[PBEsol+D3] AlB₃N₃P (space group Pmm2), at a pressure of 3 GPa: conduction-band effective mass = 0.36 m₀
[PBE] InGaAl2P4 (space group P3m1): conduction-band effective mass = 0.16 m₀
[RPBE] Ba₂ZrSnO₆ (barium zirconium tin oxide) (space group Fm3̄m), uniaxially strained by +1.5% along [111]: conduction-band effective mass = 0.45 m₀
[PBEsol] α-cristobalite SiO₂ (space group P4₁2₁2): conduction-band effective mass = 0.54 m₀ [lab value: SiO2 (amorphous): electron mass 0.5 m_e (film, tunnelling effective mass, thermally grown thin oxide, Fowler-Nordheim tunnelling)]
[rVV10] YBaPI₂ (space group P6̄m2), at a pressure of 6 GPa (remark: doubtful: the gap is so narrow that the bands may be inverted): conduction-band effective mass = 1.26 m₀
[PBEsol] Rb₂SeCl₃I₃ (space group R3m): conduction-band effective mass = 0.41 m₀
[PBEsol] GeSi₃C₃Sn (space group C2), under biaxial strain of +4.5% in the (001) plane, other dimensions fixed (remark: doubtful: the gap is so narrow that the bands may be inverted): conduction-band effective mass = 0.20 m₀
[optB88-vdW] ordered Si₀.₅Ge₀.₅ (space group R3̄m), (0001) biaxial strain, ε = +0.75% (remark: doubtful: the gap is so narrow that the bands may be inverted): conduction-band effective mass = 0.04 m₀
[r2SCAN+rVV10] SnPtS₄ (tin platinum sulfide) (space group P2/m): conduction-band effective mass = 0.51 m₀
[r2SCAN+rVV10] HfGeTe₄ (space group Cmc2₁): conduction-band effective mass = 0.35 m₀
[PBEsol] ZrSnO₄ (zirconium tin oxide) (space group C2): conduction-band effective mass = 0.78 m₀
[LDA] GaAl2N3 (space group C222), +2% biaxial strain in the (100) plane (remark: doubtful): conduction-band effective mass = 0.38 m₀